* NiZnAs (P4/nmm, tetragonal): DFT-PBEsol heat of formation -0.25 eV per atom
* WMoIrAg(0 1 0) surface (Pmm2, orthorhombic), film thickness 20.2 Å: DFT (r2SCAN) specific surface energy 2.16 J/m2